DFT results

Crystal, Case, Theory, Remark, Result
Si–N scission of a water-solvated silicon nitride cluster (Si(OH)₃-NHSi(NH₂)₃) by HF in combination with the H₃O⁺ cation, "3 further explicit waters, etchant at 1 mol/L, its parts already together, associative path", ωB97M-V/C-PCM//B3LYP-D4, this method missed its lab check, ΔG(separated reactants → product complex) at 25 °C -105.0 kJ mol⁻¹
CH₃C(CH)NC(CH₂)NC(CH₂)CH₂ on η2-CuAl(001) with mixed Al/Cu termination (cell axes ordered b < c < a), -, rev-vdW-DF2, -, shortest adsorbate-to-substrate C–Cu bond distance 2.05 Å; shortest adsorbate-to-substrate C–Al bond distance 2.05 Å; shortest adsorbate-to-substrate N–Al bond distance 1.94 Å; longest intra-adsorbate C-C bond length 1.51 Å; longest C–N bond in the adsorbed species 1.42 Å
magnesia, "B–N complex (B_Mg–N_O), charge +1, spin 1/2, about Cs symmetry, nucleus: O with 6 Mg at 2.00 to 2.14 Å, 3.18 Å from the atom with the most spin, mean of 2 alike", r²SCAN on HSE06 geometries, this charge is never the stable one, nuclear quadrupole coupling constant of ¹⁷O -0.35 MHz; spin density integrated over the atom's Voronoi cell 0.004 electrons
"hydroxylated wurtzite ZnO(0001), with 5.6 bridging OH per nm²", "C atom (in C8H21N2Sn; bonded to 3 H and N; one of 4 alike) of the adsorbed product of the step O-H* + Sn(tBu)(NMe2)3 → O-Sn(tBu)(NMe2)2* + HNMe2, coverage 0.92 per nm²", r²SCAN ΔSCF on r²SCAN+rVV10 geometries, not checked against measurements; the slab has an unscreened polarization field; the product may have lower forms, core-level C 1s binding-energy shift (relative to C bonded to 3 H and N in gaseous Sn(tBu)(NMe2)3) -2.32 eV; initial-state part of the C 1s shift (relative to C bonded to 3 H and N in gaseous Sn(tBu)(NMe2)3) -0.98 eV; final-state (screening) part of the C 1s shift (relative to C bonded to 3 H and N in gaseous Sn(tBu)(NMe2)3) -1.34 eV
"lanthanum and tungsten co-doped tetragonal-phase HfO₂ (P42/nmc), at 6.25% and 3.12% of cation sites, respectively", "stress-free, one quasi-random Hf29La2WO64 cell", HSE06, "not checked against measurements; the tetragonal cell is distorted, and is tetragonal only on average", one third of the trace of the optical dielectric tensor 4.45
amorphous ternary oxide containing indium and zinc in a mole ratio of 2 to 1, "Zn atom (bonded to 4 O at 1.89 to 2.02 Å), defect-free, quenched sample 3", r2SCAN, such values missed their lab check; a learned potential made the glass, electric quadrupole interaction constant C_Q(⁶⁷Zn) 26.8 MHz; electric field gradient asymmetry parameter 0.46
TiN(001)/P4mm-KNbO₃(001)/TiN(001) capacitor under short-circuit boundary conditions, "16 cation planes thick, ending in NbO2 below and KO above, rock-salt TiN strained to fit the film, started as one domain, polarized away from the top interface, planes counted from the interface that the polarization points away from", r²SCAN+rVV10, not checked against measurements; the electrode is strained by up to 6.0%, out-of-plane polar cation–anion displacement in cation layer 1 0.42 Å; out-of-plane polar cation–anion displacement in cation layer 2 0.21 Å; out-of-plane polar cation–anion displacement in cation layer 3 0.15 Å; out-of-plane polar cation–anion displacement in cation layer 4 0.19 Å; out-of-plane polar cation–anion displacement in cation layer 5 0.11 Å; out-of-plane polar cation–anion displacement in cation layer 6 0.17 Å
gaseous Ga(NH2)(NHtBu)2, name: amidobis(tert-butylamido)gallium, r²SCAN-D4//ωB97X-D3(BJ), not checked against measurements; the ion is at best metastable, AEA 0.10 eV; VDE (anion) 1.05 eV